DFT results

rev-vdW-DF2//r2SCAN+rVV10 predicts that the etch step *RuBr + *Br → RuBr2(g) (the Ru is an adatom, and takes Br from the terrace) on Ru(0001) with 4.0 Br per nm² on its terrace (1.01 nm² cell) (remark: not checked against measurements; a higher saddle may lie on the way; the open-shell product is less sure) has an overall barrier including desorption (largest rise from any state to a later one) of 5.41 eV.
rev-vdW-DF2 predicts that atomic I overlayer on the Si-terminated (112) plane of WSi₂ with tetragonal crystal structure (surface cell area 1.24 nm²) (remark: not checked against measurements) has an adsorbate formation energy averaged over the layer, 0.8 nm⁻², with the chemical potential set by I2(g) of -1.63 eV, an adsorbate formation energy averaged over the layer, 1.6 nm⁻², with the chemical potential set by I2(g) of -1.63 eV, an adsorbate formation energy averaged over the layer, 3.2 nm⁻², with the chemical potential set by I2(g) of -1.59 eV and an adsorbate formation energy averaged over the layer, 4.8 nm⁻², with the chemical potential set by I2(g) of -1.55 eV.